Formula & Symmetry & Method & Lowest optical phonon at the zone centre (negative if imaginary) [cm⁻¹] \\
\hline
Ga5P3As2 & Cm & PET-OMat-S (machine-learned potential) & 67.49 \\